r²SCAN+rVV10 predicts that monoclinic Cs2 S2 Se1 V1 (C2/m) has a volume of 33.9 Å³/atom.
r2SCAN predicts that orthorhombic Al2 Ga1 Ni1 Rh2 Ti3 (Amm2) has a unscreened plasma energy of free electrons of 1.45 eV, a least unscreened plasma energy over polarisations of 0.71 eV, a lowest plasmon of 14.49 eV, a sunlight absorbed by an opaque piece of 42 %, a daylight through a 10 nm film of 19 % and a width of hyperbolic range of 0.00 eV.
r2SCAN gives tetragonal Ga1 Ir1 Sn1 (I4/mmm) an electrons per atom (filled shells, Sn 5s) of 1.3, a band centre from the Fermi level (filled shells, Sn 5s) of -8.15 eV, an electrons per atom (filled shells, Sn 5p) of 2.5 and a band centre from the Fermi level (filled shells, Sn 5p) of -4.21 eV.
r²SCAN+rVV10 gives triclinic C2H10ClFeN6O3S2 (P-1) an energy above hull of 240 meV/atom, a cohesive energy of 3.95 eV/atom and a density of 1.85 g/cm³.